La5W2O12 (C2/m, No. 12) by r2SCAN+U+rVV10 => shear modulus 61 GPa, Young's modulus 161 GPa
Li3Zr2Ir4Te12 (P2/m) by r2SCAN+D4 => shear modulus 28 GPa, Young's modulus 70 GPa
Co3Al2Si (P-3m1, No. 164) by r2SCAN => shear modulus 119 GPa, Young's modulus 301 GPa
Mg2Ni21B6 (Fm-3m, No. 225) by r2SCAN => shear modulus 96 GPa, Young's modulus 251 GPa
CuBe2P2N5 (Cmc21) by r2SCAN => shear modulus 150 GPa, Young's modulus 368 GPa
CsB3H (I4/mmm) by PBEsol => shear modulus 21 GPa, Young's modulus 52 GPa
Ga10Se13 (R3, No. 146) by r2SCAN+rVV10 => shear modulus 16 GPa, Young's modulus 41 GPa
GeP2N4 (Pna21, No. 33) by r2SCAN+rVV10 => shear modulus 76 GPa, Young's modulus 182 GPa
Ir2TaGa (P4/mmm) by r2SCAN => shear modulus 82 GPa, Young's modulus 224 GPa
TiVC2 (P4/nmm) by r2SCAN => shear modulus 206 GPa, Young's modulus 498 GPa
NiRe2O8 (P213) by r2SCAN+U => shear modulus 24 GPa, Young's modulus 63 GPa
Pb4Rh6O19 (I23, No. 197) by r2SCAN => shear modulus 38 GPa, Young's modulus 95 GPa
V3ReC3 (I-43m) by r2SCAN => shear modulus 184 GPa, Young's modulus 454 GPa
La4FeIr5 (C2) by r2SCAN => shear modulus 23 GPa, Young's modulus 66 GPa
RhMoTe4 (Pmn21, No. 31) by r2SCAN+D4 => shear modulus 19 GPa, Young's modulus 49 GPa
Ni6IrAl6Si2 (R3m, No. 160) by r2SCAN => shear modulus 63 GPa, Young's modulus 169 GPa